HSE12s gives the (001) surface of Mg2NF (I41/amd) (7.5 Å film) a CBM depth below vacuum of 1.71 eV. Experiment gives undoped ZnS (2H, P63mc) a band gap of 3.91 eV (2 K, gap at Gamma). DFT-PBEsol predicts that Cr at the Zn position in wurtzite zinc(II) sulfide (with 12.5% chromium) has a calculated max. energy gap near E<sub>F</sub> of 0.657 eV and a calculated highest occupied to lowest unoccupied eigenvalue gap of 0.000 eV. DFT-HSE06 gives the (1 1 0) W<sub>5</sub>Mo surface (P4/mmm) (4.5 Å slab) (remark: doubtful: it includes the strain energy of another functional's geometry) a specific surface energy of 3.48 J m-2. Measurements on undoped ZnTe (cubic, F-43m) find a band gap of 2.26 eV (300 K). DFT-HSE06 gives Si at the Zn position in ZnTe (zinc telluride) (F-43m) (sublattice concentration 1/16) a calculated max. energy gap near E<sub>F</sub> of 1.202 eV and a calculated highest occupied to lowest unoccupied eigenvalue gap of 1.202 eV. HSEsol predicts that the (11-20) HfZr<sub>3</sub>Sb<sub>2</sub>P<sub>2</sub> surface (P3m1) (9.5 Å slab) has a calculated band gap of 0.00 eV. DFT-r2SCAN predicts that Cu<sub>4</sub>Zn<sub>2</sub>Si<sub>2</sub>S<sub>6</sub>TeSe (Pm) has a hole effective mass m<sub>h</sub>* harmonically averaged over directions of 0.455 m_e. DFT-PBEsol predicts that Fe at the Ni position (next to 4 Co, 4 Ir and 4 Ni) in MoIrCo<sub>3</sub>Ni<sub>3</sub> (P-4m2) (sublattice concentration 1/12) has a unit-cell parameter a of 3.559 angstrom, a cell length c of 7.163 angstrom, a ⟨d⟩ from the doped site to its 12 NNs of 2.531 angstrom and a volumetric strain based on volume per atom of 0.171 %. evGW0@r²SCAN predicts that Pb4SSeTe2 (R-3m) has a calculated max. energy gap near E<sub>F</sub> of 0.807 eV and a calculated highest occupied to lowest unoccupied eigenvalue gap of 0.807 eV. DFT-PBEsol gives the (001) surface of Nb2B3 (Cmcm) (9.3 Å film) a specific surface energy of 3.40 J m-2. r²SCAN+SOC predicts that Te at the Se position in La<sub>4</sub>PtSeS<sub>2</sub> (P2/m) (sublattice concentration 1/4) (remark: doubtful: it includes the strain energy of another functional's geometry) has a substitutional energy of 1.19 eV. DFT-HSE06 predicts that Ba<sub>3</sub>PtO<sub>4</sub> (I4/mmm) has a calculated max. energy gap near E<sub>F</sub> of 3.112 eV and a calculated highest occupied to lowest unoccupied eigenvalue gap of 3.112 eV. DFT (LDA) predicts that IrCo (P-3m1) has a magnetization M of 0.77 μB/atom. v2-sregTM gives Mg<sub>3</sub>PtAl<sub>3</sub>Ge<sub>2</sub> (P-62m) a calculated band gap of 0.00 eV. rVV10 predicts that HfPt<sub>2</sub>S<sub>6</sub> (R-3) has a lowest zone-centre optic mode frequency (negative when imaginary) of -38.40 1/cm. DFT-r2SCAN gives Cd3HgS2Te2 (Amm2) a unit-cell parameter a of 4.420 angstrom, a cell length b of 8.828 angstrom and a cell length c of 12.37 angstrom. vdW-DF-cx predicts that the (110) surface of PdNiZnIn (F-43m) (10.9 Å film) has a workfunction of 4.69 eV. DFT-r2SCAN predicts that a neutral Mg vacancy (site 2 of 2) in Mg2ZrSnO6 (R3) (40-atom cell) has a mean outward displacement of first-shell atoms from the defect site of 0.188 angstrom and a largest atomic shift in the host crystal of 0.241 angstrom. DFT-PBEsol predicts that the (110) surface of fergusonite LuNbO4 (C2/c) (9.3 Å film) has a calculated smallest valence-to-conduction band gap at the same k-point of 3.309 eV. DFT-HSE06 gives S substituting for Te in Cd2SeTe (P3m1) (1 in 9) a calculated max. energy gap near E<sub>F</sub> of 1.140 eV and a calculated highest occupied to lowest unoccupied eigenvalue gap of 1.140 eV. EV93 gives Pb3CdSeTe3 (Amm2) a hole effective mass m<sub>h</sub>* harmonically averaged over directions of 0.159 m_e. DFT-r2SCAN gives In at the Ga position in Pd<sub>5</sub>GaP (P4/mmm) (sublattice concentration 1/4) a density of states within about 0.4 eV of the Fermi energy of 0.181 states/eV per atom. PET-OMAD-S (machine-learned potential) predicts that MgCd<sub>5</sub>S<sub>2</sub>Se<sub>4</sub> (Cm) has a θ<sub>D</sub> from the mean sound velocity of 194.7 K. DFT-HSE06 predicts that the (1 0 0) Co<sub>4</sub>Ni<sub>5</sub> surface (I4/mmm) (14.7 Å slab) has a workfunction of 4.21 eV. BEEF-vdW predicts that Se at the C position in Ti<sub>2</sub>AlC MAX phase (P6<sub>3</sub>/mmc) (sublattice concentration 1/8) has a density of states within about 0.4 eV of the Fermi energy of 0.468 states/eV per atom.